First-principles data

gaseous SiF(NHMe) (name: fluoro(methylamido)silicon) was studied in G0W0@ωB97X-D3(BJ)//ωB97X-D3(BJ) (remark: not checked against measurements), where its binding energy of occupied level 10 (counted from the highest, with levels of like energy grouped) equals 22.4 eV, its binding energy of occupied level 11 (counted from the highest, with levels of like energy grouped) equals 27.8 eV and its binding energy of occupied level 12 (counted from the highest, with levels of like energy grouped) equals 36.5 eV.